DFT results

At the PET-OMat-S (machine-learned potential) level, AlLuN2 [P4/mmm] (keeping the ScAlN2 lattice) shows a shear modulus (Hill average) of 195.6 GPa, a Young's modulus (Hill average) of 480.2 GPa, an elastic constant C11 of 557.6 GPa, an elastic constant C12 of 206.7 GPa, an elastic constant C13 of 134.6 GPa and an elastic constant C33 of 582.2 GPa.

At the GFN1-xTB (tight binding) level, zinc blende Sn0.5Ge0.5 shows a shear modulus (Hill average) of 22.67 GPa, a Young's modulus (Hill average) of 60.93 GPa, an elastic constant C11 of 86.32 GPa, an elastic constant C12 of 54.36 GPa and an elastic constant C44 of 28.66 GPa.